Calculated properties

With MACE-MPA-0 (machine-learned potential), we obtain for Mg$_5$Zr$_4$ (space group I4/mmm, No. 139) (+2% biaxial strain in the (110) plane, other dimensions held) an E(ε) − E(0) of 6.363 meV atom⁻¹ and an average in-plane stress (tensile positive) of 2.159 GPa.
Calculations on a sheet of ZrSe3 (+2.4% biaxial strain in its plane) with GGA-PBEsol yield an E(ε) − E(0) of 9.716 meV atom⁻¹ and a mean normal membrane stress (tension positive) of 2.521 N/m.
Calculations on In3PAsSb (space group Pm) (+1% biaxial strain in the (001) plane) with PET-OMAD-S (machine-learned potential) yield an E(ε) − E(0) of 1.860 meV atom⁻¹ and an average in-plane stress (tensile positive) of 1.008 GPa.
Calculations on Mn$_2$Co$_3$Si (space group Cmmm, No. 65) (-1.5% biaxial strain in the (001) plane) with SevenNet-0 (machine-learned potential) yield an E(ε) − E(0) of 1.431 meV atom⁻¹ and an average in-plane stress (tensile positive) of -1.239 GPa.
Calculations on Fe$_3$Pt$_{12}$Al (space group P4/mmm, No. 123) (+0.75% biaxial strain in the (001) plane) with EAM (force field) yield an E(ε) − E(0) of 1.191 meV atom⁻¹ and an average in-plane stress (tensile positive) of 1.778 GPa.
With r²SCAN+D3(BJ), we obtain for CdI2-type NiO$_2$ (+1.6% uniaxial strain along [1-100]) an E(ε) − E(0) of 2.652 meV atom⁻¹ and a uniaxial stress (tension positive) of 5.588 GPa.
Calculations on Fe5Ir4 (space group I4/mmm) (+1.2% shear strain between [110] and [001]) with PET-OMat-S (machine-learned potential) (remark: not the ground state) yield an E(ε) − E(0) of 0.765 meV atom⁻¹ and a shearing stress (τ) of 1.559 GPa.
With r2SCAN meta-GGA, we obtain for Pd$_2$Co$_3$Pt$_2$Ni (space group I-4m2, No. 119) (-0.75% biaxial strain in the (100) plane) (remark: doubtful) an E(ε) − E(0) of -7.427 meV atom⁻¹.
With PET-MAD-S 1.6 (machine-learned potential), we obtain for W$_4$Ir$_2$PtAg (space group Pmm2, No. 25) (+1% biaxial strain in the (001) plane) an E(ε) − E(0) of 4.745 meV atom⁻¹ and an average in-plane stress (tensile positive) of 4.872 GPa.
With bond-order (force field), we obtain for wurtzite CdSe (+4.5% shear strain between [0001] and [11-20]) an E(ε) − E(0) of 3.162 meV atom⁻¹ and a shearing stress (τ) of 0.845 GPa.
With SevenNet-0 (machine-learned potential), we obtain for Mn$_5$ZnGa$_4$ (space group P4/mmm, No. 123) (+2.4% biaxial strain in the (001) plane, other dimensions held) an E(ε) − E(0) of 9.622 meV atom⁻¹ and an average in-plane stress (tensile positive) of 4.400 GPa.
With MACE-MPA-0 (machine-learned potential), we obtain for La$_2$CuN$_3$ (space group Immm, No. 71) (+1.2% biaxial strain in the (100) plane) an E(ε) − E(0) of 3.741 meV atom⁻¹ and an average in-plane stress (tensile positive) of 3.261 GPa.
Calculations on HfZrV6Ge4 (space group Amm2) (+1.2% biaxial strain in the (001) plane) with MACE-MPA-0 (machine-learned potential) yield an E(ε) − E(0) of 2.777 meV atom⁻¹ and an average in-plane stress (tensile positive) of 2.246 GPa.
Calculations on chloranil (C$_6$Cl$_4$O$_2$) (+4.5% biaxial strain in the (001) plane, other dimensions held) with r²SCAN+D3(BJ) yield an E(ε) − E(0) of 3.873 meV atom⁻¹ and an average in-plane stress (tensile positive) of 0.663 GPa.
With GGA-PBEsol, we obtain for Mg$_3$Ni$_2$PdGa$_3$ (space group P-6, No. 174) (+2% uniaxial strain along [11-20], other dimensions held) (remark: doubtful) an E(ε) − E(0) of 2.815 meV atom⁻¹.
Calculations on RhPt2AlGa (space group Cmmm) (+1.2% biaxial strain in the (100) plane) with MACE-MPA-0 (machine-learned potential) yield an E(ε) − E(0) of 2.575 meV atom⁻¹ and an average in-plane stress (tensile positive) of 2.361 GPa.
Calculations on Ti2CuAl2 (space group I4mm) (+2% biaxial strain in the (001) plane) with EAM (force field) yield an E(ε) − E(0) of 2.512 meV atom⁻¹ and an average in-plane stress (tensile positive) of 1.121 GPa.
Calculations on TlCuO$_2$ (space group P6$_3$/mmc, No. 194) (-1.5% biaxial strain in the (0001) plane) with SevenNet-l3i5 (machine-learned potential) yield an E(ε) − E(0) of 2.886 meV atom⁻¹ and an average in-plane stress (tensile positive) of -1.965 GPa.
Calculations on CsCuAs (space group C2/m, No. 12) (-1.5% biaxial strain in the (100) plane, other dimensions held) with PET-OMAD-S (machine-learned potential) yield an E(ε) − E(0) of 2.941 meV atom⁻¹ and an average in-plane stress (tensile positive) of -1.089 GPa.
With optB88-vdW, we obtain for ordered CrS$_{1.5}$Se$_{0.5}$ (space group P3m1, No. 156) (+1% biaxial strain in the (0001) plane, other dimensions held) an E(ε) − E(0) of 2.641 meV atom⁻¹ and an average in-plane stress (tensile positive) of 2.388 GPa.
Calculations on CsErCdTe$_3$ (space group Cmcm, No. 63) (+1.5% uniaxial strain along [001]) with SevenNet-l3i5 (machine-learned potential) yield an E(ε) − E(0) of 0.964 meV atom⁻¹ and a uniaxial stress (tension positive) of 0.525 GPa.
Calculations on Sc2Ga4AlInO12 (space group C2) (+1% uniaxial strain along [100]) with r2SCAN meta-GGA yield an E(ε) − E(0) of 0.556 meV atom⁻¹ and a uniaxial stress (tension positive) of 1.738 GPa.
Calculations on Cd3Hg2ZnTe6 (space group P3m1) (+1.6% biaxial strain in the (0001) plane) with Stillinger-Weber (force field) yield an E(ε) − E(0) of 4.165 meV atom⁻¹ and an average in-plane stress (tensile positive) of 1.251 GPa.
Calculations on Cu$_2$GaAlSe$_4$ (space group Aem2, No. 39) (+3.6% biaxial strain in the (001) plane, other dimensions held) with PET-OMat-S (machine-learned potential) yield an E(ε) − E(0) of 21.39 meV atom⁻¹ and an average in-plane stress (tensile positive) of 3.883 GPa.
Calculations on scheelite-type HfGeO$_4$ (+2.4% biaxial strain in the (110) plane) with r2SCAN meta-GGA (remark: doubtful: two programs disagree under PBEsol) yield an E(ε) − E(0) of 13.09 meV atom⁻¹.
With PET-OMAD-S (machine-learned potential), we obtain for Y3Sc3Al2N8 (space group R3m) (-0.75% uniaxial strain along [1-100]) an E(ε) − E(0) of 0.588 meV atom⁻¹ and a uniaxial stress (tension positive) of -2.209 GPa.
Calculations on W2RuCo5 (space group Amm2) (+3% uniaxial strain along [010]) with PET-OMat-S (machine-learned potential) yield an E(ε) − E(0) of 11.23 meV atom⁻¹ and a uniaxial stress (tension positive) of 9.582 GPa.
Calculations on CoNiGe2Si2 (space group R3m) (+3% biaxial strain in the (0001) plane) with PET-OMat-S (machine-learned potential) yield an E(ε) − E(0) of 13.08 meV atom⁻¹ and an average in-plane stress (tensile positive) of 5.212 GPa.
With SevenNet-l3i5 (machine-learned potential), we obtain for Ba$_4$Zn$_2$PNAs$_2$ (space group Pm, No. 6) (-1.5% biaxial strain in the (001) plane, other dimensions held) an E(ε) − E(0) of 2.910 meV atom⁻¹ and an average in-plane stress (tensile positive) of -1.061 GPa.
With PET-OMat-S (machine-learned potential), we obtain for La$_{12}$PdAuIn$_4$ (space group P-62m, No. 189) (-2.25% biaxial strain in the (0001) plane, other dimensions held) an E(ε) − E(0) of 8.991 meV atom⁻¹ and an average in-plane stress (tensile positive) of -2.096 GPa.
With r²SCAN-L, we obtain for Ti3AlN (space group Pm-3m) (+1.2% uniaxial strain along [001]) (remark: doubtful) an E(ε) − E(0) of -0.562 meV atom⁻¹.
Calculations on chalcopyrite ZnSnAs$_2$ (+1.6% uniaxial strain along [110]) with PET-OMAD-S (machine-learned potential) yield an E(ε) − E(0) of 1.434 meV atom⁻¹ and a uniaxial stress (tension positive) of 1.167 GPa.